First-principles data

## amorphous InGaZnO_x (In/Ga/Zn molar ratio 1/3/6), Ga atom (neighbours O at 1.80, 1.86 and 1.87 Å; nearest metal Zn at 2.62 Å; 2.28 Å from the defect) with the most spin in its sphere at an O vacancy holding one H (charge 0; as H on metal; the missing O was bonded to 2 Ga and 2 Zn; nearest metals Zn at 2.0 Å, Zn at 2.1 Å, Ga at 2.1 Å, Ga at 2.3 Å and Zn at 3.1 Å)
r2SCAN results
remark: not checked against measurements; a learned potential made the glass; this method's Ga and In couplings were 30 to 70% too small in two measured radicals; the isotropic part lacks core polarization; this form is never the stable one in HSE06
a_iso for ⁶⁹Ga: 1317 MHz
smallest-magnitude principal value of the ⁶⁹Ga hyperfine tensor: 1247 MHz
gallium-69 principal hyperfine parameter A of intermediate magnitude: 1251 MHz
largest-magnitude principal value of the ⁶⁹Ga hyperfine tensor: 1452 MHz

## single Sn impurity in phosphosilicate glass at 1 P : 8 Si, charge 0, mean over cells' lowest sites
HSE06 on r2SCAN geometries results
remark: not checked against measurements; the glass is a bond-switching model
solution energy with a gas-phase Sn atom as reference: -1.38 eV

## the reaction Rh(C2H4)2(acac)* → Rh(CH3C(O)CHC(CH2)O)(C2H4)2* + H* on Rh(111) precovered with 5.1 C2H5 per nm², 1.57 nm² cell, acac: acetylacetonate
rev-vdW-DF2 results
remark: this method missed its lab check on clean surfaces' barriers; the barrier may be too high, as the path starts above the reactants' lowest state; it binds differently on the clean surface
ETS(covered) − ETS(clean), both relative to the gas phase: 2.77 eV

## HfZrO₄ (hafnium zirconate) [Pc, monoclinic], complex of a Si atom occupying a Hf lattice site and a N atom occupying an O lattice site (Si_Hf–N_O), polar orthorhombic phase, Hf and Zr in alternate (001) planes, charge 0, spin 1/2, on the O site with 2 Hf and 1 Zr at a mean 2.11 Å, about C1 symmetry, nucleus: O with 1 Si at 1.98 Å, 2 Zr at 2.15 to 2.31 Å and 1 Hf at 2.18 Å, 2.64 Å from the atom with the most spin
DD-PBE0 on HSE06 geometries results
remark: this charge is never the stable one
a_iso(¹⁷O): -8.63 MHz
axial component of the ¹⁷O hyperfine tensor, (A∥ − A_iso)/2: -4.12 MHz
¹⁷O nuclear quadrupole coupling e²Qq/h: -1.76 MHz
spin density integrated over the atom's Voronoi cell: 0.023 electrons